Task: estimate the LDA result for a neutral vacant Zn site in magnesium zinc selenide (MgZnSe₂) (space group No. 156) (36-atom supercell, referenced to the pure elements) (remark: doubtful: it includes the strain energy of another functional's geometry).
Answer: formation energy E_f 3.73 eV